Within DFT (r2SCAN), a carbon-for-oxygen substitution next to a magnesium-for-hafnium substitution in ordered Hf₀.₅Zr₀.₅O₂ (Pc) (ordered alloy, ground-state structure in each charge state) (remark: not checked against measurements) is found to have a transition level above valence band (+2/-1) of 2.79 eV, a pressure coefficient of the transition level's height above the valence band (+2/-1) of 3 meV/GPa and a pressure coefficient of the transition level's depth below the conduction band (+2/-1) of 10 meV/GPa.